Q: What does r2SCAN on HSE06 geometries give for a N–N defect pair (N(O)–N(O)) in ordered Hf0.5Zr0.5O2 in Pc, No. 7 (polar orthorhombic phase, Hf and Zr in alternate (001) planes, charge -1, spin 1/2, on the O site with 2 Hf and 1 Zr at a mean 2.11 Å and the O site with 2 Hf and 2 Zr at a mean 2.19 Å, about C1 symmetry, nucleus: Zr with 5 O at 2.06 to 2.29 Å and 2 N at 2.09 to 2.21 Å, 2.21 Å from the atom with the most spin) (remark: this charge is never the stable one; the sign means little, as η is near 1)?
A: The quadrupole interaction constant eQV_zz/h for zirconium-91 is 22.5 MHz.

Q: What does DD-PBE0 on HSE06 geometries give for a Ge–Sr defect pair (Ge(Zr)–Sr(Zr)) in monoclinic O2Zr in P2_1/c, No. 14 (charge -1, spin 1/2, about C1 symmetry, nucleus: Zr with 7 O at 2.00 to 2.36 Å, 2.15 Å from the atom with the most spin) (remark: this charge is never the stable one)?
A: The quadrupole interaction constant eQV_zz/h for zirconium-91 is -43.6 MHz and the site spin magnetisation (Voronoi-cell integration) is -0.016 electrons.